First-principles data

We ran r2SCAN+rVV10, with faces that a learned potential relaxed and DFT didn't on Cs2ZnTe2 [Ibam] and found that its energy of formation of a 5 nm nanocrystal based on surface slabs optimised with an ML potential instead of DFT is -1.000 eV per atom.
When Ga3Ge2As3 [I213] is calculated with r2SCAN+rVV10, with faces that a learned potential relaxed and DFT didn't, the energy of formation of a 5 nm nanocrystal based on surface slabs optimised with an ML potential instead of DFT is -0.081 eV per atom.
When LiV3O4 [Pm-3m] (face: (3 1 0)) is calculated with r2SCAN, with faces that a learned potential relaxed and DFT didn't, the energy of formation of a 5 nm nanocrystal based on surface slabs optimised with an ML potential instead of DFT is -2.298 eV per atom.
When Ta5Bi2Te2 [P4/mmm] is calculated with r2SCAN+rVV10, with faces that a learned potential relaxed and DFT didn't, the energy of formation of a 5 nm nanocrystal based on surface slabs optimised with an ML potential instead of DFT is 0.005 eV per atom.
We ran r2SCAN, with faces that a learned potential relaxed and DFT didn't on Ba4IrO6 [R-3c] and found that its energy of formation of a 5 nm nanocrystal based on surface slabs optimised with an ML potential instead of DFT is -2.251 eV per atom.
When Er3Zn4Si4 [P-3m1] is calculated with r2SCAN, with faces that a learned potential relaxed and DFT didn't, the energy of formation of a 5 nm nanocrystal based on surface slabs optimised with an ML potential instead of DFT is -0.354 eV per atom.
We ran r2SCAN, with faces that a learned potential relaxed and DFT didn't on DyAlO3 perovskite and found that its energy of formation of a 5 nm nanocrystal based on surface slabs optimised with an ML potential instead of DFT is -3.528 eV per atom.
We ran PBEsol, with faces that a learned potential relaxed and DFT didn't on La2BiTaO7 [C222_1] and found that its energy of formation of a 5 nm nanocrystal based on surface slabs optimised with an ML potential instead of DFT is -2.759 eV per atom.
When TlBiMoO5 [C2/m] is calculated with r2SCAN, with faces that a learned potential relaxed and DFT didn't, the energy of formation of a 5 nm nanocrystal based on surface slabs optimised with an ML potential instead of DFT is -1.622 eV per atom.
We ran BEEF-vdW, with faces that a learned potential relaxed and DFT didn't on Ba3Ta6Si4O26 [P-62m] and found that its energy of formation of a 5 nm nanocrystal based on surface slabs optimised with an ML potential instead of DFT is -2.822 eV per atom.
When KYHfTiO6 [P21/c] is calculated with r2SCAN+rVV10, with faces that a learned potential relaxed and DFT didn't, the energy of formation of a 5 nm nanocrystal based on surface slabs optimised with an ML potential instead of DFT is -3.406 eV per atom.
We ran r2SCAN, with faces that a learned potential relaxed and DFT didn't on CsLa5Ni12Ge12 [P2/c] and found that its energy of formation of a 5 nm nanocrystal based on surface slabs optimised with an ML potential instead of DFT is -0.456 eV per atom.
When Li2Ir [P6_3/mmc] (face: (0 0 1)) is calculated with r2SCAN, with faces that a learned potential relaxed and DFT didn't, the energy of formation of a 5 nm nanocrystal based on surface slabs optimised with an ML potential instead of DFT is -0.026 eV per atom.
When 1T-NbTe2 [P-3m1] is calculated with optB86b-vdW, with faces that a learned potential relaxed and DFT didn't, the energy of formation of a 5 nm nanocrystal based on surface slabs optimised with an ML potential instead of DFT is -0.326 eV per atom.
When quadruple perovskite CaCu3Ti4O12 is calculated with r2SCAN, with faces that a learned potential relaxed and DFT didn't, the energy of formation of a 5 nm nanocrystal based on surface slabs optimised with an ML potential instead of DFT is -2.461 eV per atom.
When Ti2TaGa2C2 [R-3m] is calculated with r2SCAN, with faces that a learned potential relaxed and DFT didn't, the energy of formation of a 5 nm nanocrystal based on surface slabs optimised with an ML potential instead of DFT is -0.493 eV per atom.
We ran r2SCAN+rVV10, with faces that a learned potential relaxed and DFT didn't on Cs2Mo3Re3Sb3Se3 [P-6] and found that its energy of formation of a 5 nm nanocrystal based on surface slabs optimised with an ML potential instead of DFT is -0.292 eV per atom.
We ran r2SCAN, with faces that a learned potential relaxed and DFT didn't on SrCaY2Co2Ru2Si4 [P4mm] and found that its energy of formation of a 5 nm nanocrystal based on surface slabs optimised with an ML potential instead of DFT is -0.488 eV per atom.
We ran r2SCAN, with faces that a learned potential relaxed and DFT didn't on BaGdCo3B3F [P4/nmm] and found that its energy of formation of a 5 nm nanocrystal based on surface slabs optimised with an ML potential instead of DFT is -0.850 eV per atom.
We ran r2SCAN+rVV10, with faces that a learned potential relaxed and DFT didn't on Hg9Te [R3m] and found that its energy of formation of a 5 nm nanocrystal based on surface slabs optimised with an ML potential instead of DFT is 0.098 eV per atom.
We ran r2SCAN, with faces that a learned potential relaxed and DFT didn't on Pt3Tl2 [P6_3/mmc] (face: (0 0 1)) and found that its energy of formation of a 5 nm nanocrystal based on surface slabs optimised with an ML potential instead of DFT is 0.185 eV per atom.
We ran r2SCAN+D4, with faces that a learned potential relaxed and DFT didn't on Y3C [C2/m] and found that its energy of formation of a 5 nm nanocrystal based on surface slabs optimised with an ML potential instead of DFT is -0.025 eV per atom.
When Bi3Ga5O12 [Ia-3d] is calculated with r2SCAN+rVV10, with faces that a learned potential relaxed and DFT didn't, the energy of formation of a 5 nm nanocrystal based on surface slabs optimised with an ML potential instead of DFT is -1.731 eV per atom.
We ran PBEsol, with faces that a learned potential relaxed and DFT didn't on In3Al3SiS8 [P222] and found that its energy of formation of a 5 nm nanocrystal based on surface slabs optimised with an ML potential instead of DFT is -0.715 eV per atom.
We ran r2SCAN+rVV10, with faces that a learned potential relaxed and DFT didn't on Hg15Se2 [P-3m1] and found that its energy of formation of a 5 nm nanocrystal based on surface slabs optimised with an ML potential instead of DFT is 0.081 eV per atom.
We ran r2SCAN+rVV10, with faces that a learned potential relaxed and DFT didn't on Zn3Al2Sn3As8 [I-43m] and found that its energy of formation of a 5 nm nanocrystal based on surface slabs optimised with an ML potential instead of DFT is -0.133 eV per atom.
When KY2Ge2Te2 [R-3m] is calculated with r2SCAN+rVV10, with faces that a learned potential relaxed and DFT didn't, the energy of formation of a 5 nm nanocrystal based on surface slabs optimised with an ML potential instead of DFT is -1.045 eV per atom.
We ran r2SCAN, with faces that a learned potential relaxed and DFT didn't on Li3GaN2 [Ia-3] and found that its energy of formation of a 5 nm nanocrystal based on surface slabs optimised with an ML potential instead of DFT is -0.572 eV per atom.
We ran PBEsol, with faces that a learned potential relaxed and DFT didn't on Ba3GaTe4Br [I4/mcm] and found that its energy of formation of a 5 nm nanocrystal based on surface slabs optimised with an ML potential instead of DFT is -1.332 eV per atom.
We ran r2SCAN+rVV10, with faces that a learned potential relaxed and DFT didn't on Ba3Ca2Bi3 [P6_3/mcm] (face: (0 0 1)) and found that its energy of formation of a 5 nm nanocrystal based on surface slabs optimised with an ML potential instead of DFT is -0.902 eV per atom.
We ran r2SCAN+rVV10, with faces that a learned potential relaxed and DFT didn't on CdIn2SnP4 [I-42m] and found that its energy of formation of a 5 nm nanocrystal based on surface slabs optimised with an ML potential instead of DFT is -0.076 eV per atom.
When Y3O4F [R-3m] is calculated with r2SCAN, with faces that a learned potential relaxed and DFT didn't, the energy of formation of a 5 nm nanocrystal based on surface slabs optimised with an ML potential instead of DFT is -3.852 eV per atom.